DFT results

The band of the C-C stretch of CH bonded to two C and Hf (the higher in wavenumber of 2 such; 2 modes per cell) at the reacting site after the step O-H* + O-Hf(C5H5)(NMe2)2* → (O)2Hf(C5H5)(NMe2)* + HNMe2 (earlier: HfCp(NMe2)3 binds at O-H and loses NMe2 as HNMe2) on amorphous SiO2 with 4.1 OH per nm² (1.5 nm² cell) was studied in PBEsol (remark: one small patch, and a learned potential made the glass; the product may have lower forms), where its ⟨d⟩ of the stretching bonds equals 1.420 Å.
Within rev-vdW-DF2, the band of the symmetric Si-Cl stretch of Cl bonded to Si (mixed with the motion of the slab's own bonds; Si-Si stretch of Si bonded to three Cl and Si; one mode per cell) at the reacting site after the step SiHCl3(g) → SiCl3* + H* (at the two atoms of one dimer (bare Si and bare Si)) on (2×1) reconstruction of clean Si(001) (2.4 nm² per periodic cell) (remark: the product may have lower forms) is found to have a ⟨d⟩ of the stretching bonds of 2.069 Å.
The band of the antisymmetric C-H stretch of CH3 bonded to N (the higher in wavenumber of 2 such; 3 modes per cell) at the reacting site after the step N-H* + SiMe2(NMe2)2 → N-SiMe(NMe2)2* + CH4 on NH2/NH-terminated β-Si3N4(0001) (6.0 NH2 nm⁻², 6.0 NH nm⁻²) (1.5 nm² per periodic cell) was studied in rev-vdW-DF2 (remark: the product may have lower forms), where its ⟨d⟩ of the stretching bonds equals 1.101 Å.
The band of the O-C stretch of CH3 bonded to O (mixed with the rock of CH3 bonded to O; the higher in wavenumber of 2 such; one mode per cell) at the reacting site after the step O-H* + Hf(OMe)4 → O-Hf(OMe)3* + MeOH on hydroxyl-terminated monoclinic HfO2(-111) with 2.3 terminal and 2.3 bridged OH per nm² (1.3 nm² per periodic cell) was studied in PBEsol (remark: the product may have lower forms), where its ⟨d⟩ of the stretching bonds equals 1.391 Å.